Calculated properties

compound & symmetry & system & method & remark & result \\
\hline
MnSi$_{2}$ & I4/mmm, tetragonal & - & SevenNet-0 (machine-learned potential) & - & lowest ω$_{opt}$(Γ) (< 0 if imaginary) 174.7 cm-1 \\
RuB$_{2}$ & - & (110) film, about 7 Å thick, with C for the outermost B & rMGGAC & - & density of states within about 0.2 eV of the Fermi energy 0.333 states/eV per atom \\
MgGa$_{3}$ & I4/mmm, tetragonal & neutral Mg vacancy, 36-atom cell & r2SCAN & - & density of states within about 0.4 eV of the Fermi energy 0.362 states/eV per atom \\
Sn$_{3}$Ge$_{4}$Se$_{2}$Te$_{5}$ & Cm, monoclinic & Bi substituting for Sn (site 2 of 3), 1 in 9 & rMS-RPBEl & doubtful: it includes the strain energy of another functional's geometry & substitution energy E$_{sub}$ 0.6 eV \\
Y2Ir3Ga & P63/mmc & - & PET-MAD-S 1.6 (machine-learned potential) & - & volume per atom 18 A^3/atom \\
BaPbCl4 & P4/mmm & (101) surface, 12.2 Å film & rSCAN & - & electron affinity 3.6 eV \\
SrLaRu$_{2}$Ge$_{2}$ & P4mm, tetragonal & Ba substituting for La, 1 in 4 & BEEF-vdW & - & density of states within about 0.4 eV of the Fermi energy 0.623 states/eV per atom \\
Ti2Se & C2/m & (001) surface, 9.1 Å film & HISS & - & theoretical energy band gap 0.0 eV \\
MgPd3O6 & Cmmm & Li substituting for Mg, 1 in 4 & r2SCAN & doubtful & net μ$_{spin}$ per cell 0.068 μ_B; maximum local spin moment 0.014 μ_B \\
Co$_{4}$Pd$_{3}$Ni$_{3}$ & P3m1, trigonal & Zn substituting for Pd (site 3 of 3), 11.1% Zn & PBEsol & doubtful: differences from other cells or methods may come from unequal k-meshes, smearings or other settings & net μ$_{spin}$ per cell 28.94 μ_B \\
(10$\bar{1}$0) Mg$_{4}$Rh$_{2}$PtAu surface & R$\bar{3}$m, rhombohedral & 6.4 Å film & r2SCAN & - & density of states within about 0.2 eV of the Fermi energy 0.395 states/eV per atom \\
Mg$_{3}$ZrPt$_{2}$ & Pmc2$_{1}$, orthorhombic & - & PBEsol & - & density of states within about 0.4 eV of the Fermi energy 0.511 states/eV per atom \\
WMo$_{3}$S$_{3}$Se$_{5}$ & Pm, monoclinic & P substituting for S (site 1 of 3), 1 in 6 & r2SCAN+D3(BJ) & - & substitution energy E$_{sub}$ 1.8 eV \\
SrPdIn$_{4}$ & P2$_{1}$/m, monoclinic & Ca substituting for Sr, 1 in 4 & HSE06 & - & substitution energy E$_{sub}$ 0.1 eV \\
Cs2MgPb & Cmcm & neutral He interstitial, 32-atom cell, from the pure elements & PBEsol & - & ΔE$_{f}$ 0.5 eV \\
Nb$_{2}$VPd$_{9}$ & P4/mmm, tetragonal & neutral Pd vacancy (site 3 of 4), 24-atom cell, from the pure elements & PET-OMat-S (machine-learned potential) & - & ΔE$_{f}$ 2.2 eV \\
PdAu & Pmma & (100) surface, 11.7 Å film & HSE06 & - & theoretical energy band gap 0.0 eV \\
NaLiZnTe$_{2}$ & P3m1, trigonal & - & HSE06 & - & lattice parameter a 4.470 Å; lattice constant c 7.645 Å; volumetric mass density 4.399 g/cc; nearest-neighbor distance averaged over all atoms 2.772 Å; minimum nearest-neighbour distance 2.634 Å \\
Ba4SSe3 & R-3m & neutral Se vacancy (site 2 of 2), 32-atom cell & AM05 & doubtful: the moment doesn't fit the electron count, so bands are partly filled on this k-mesh & theoretical width of the largest electronic gap close to E$_{F}$ 1.289 eV; theoretical E$_{gap}$ (HOMO-LUMO) 0.000 eV \\
SnBiSe & P3m1 & - & HSE06 & doubtful: the gap is so narrow that the bands may be inverted & hole effective mass (harmonic mean over directions) 0.198 m_0 \\
Ru7Rh & P-6m2 & Mn substituting for Ru (site 4 of 4), 14.3% Mn & r2SCAN & - & lattice parameter a 2.689 Å; lattice constant c 16.91 Å; ⟨d⟩ from the doped site to its 12 NNs 2.606 Å; relative change in mean atomic volume -2.525 % \\
NbAu$_{2}$Zn$_{3}$ & P4/mmm, tetragonal & - & r2SCAN & - & density of states within about 0.4 eV of the Fermi energy 0.383 states/eV per atom \\
TiPt$_{2}$Al & - & (110) film, about 8 Å thick, with In for the outermost Al & PBEsol & - & density of states within about 0.2 eV of the Fermi energy 0.837 states/eV per atom; spin polarization ratio near the Fermi energy 2.73 %; maximum local spin moment 0.192 μ_B \\
Cd$_{2}$Zn$_{3}$Te$_{5}$ & R3m, rhombohedral & As substituting for Te (site 4 of 5), 1 in 20 & LDA & doubtful: it includes the strain energy of another functional's geometry & substitution energy E$_{sub}$ 1.2 eV \\